We ran r2SCAN+rVV10 on the reaction O-VO(OiPr)2* + H2O → O-V(OH)2(OiPr)2* (addition across a double bond; following O-H* + VO(OiPr)3 → O-VO(OiPr)2* + iPrOH; the grafted V is bonded to one O of the surface) on α-cristobalite SiO2(101) with 4.9 single silanols per nm² (1.63 nm² cell) and found that its V-O distance at the transition state (a bond that the reaction forms) is 2.03 Å, its H-O distance at the transition state (a bond that the reaction forms, shorter of two) is 1.06 Å, its H-O distance at the transition state (a bond that the reaction forms, longer of two) is 1.23 Å, its O-H distance at the transition state (a bond that the reaction breaks, shorter of two) is 1.16 Å, its O-H distance at the transition state (a bond that the reaction breaks, longer of two) is 1.47 Å and its lower bound on the transition state's imaginary frequency is 528 cm-1.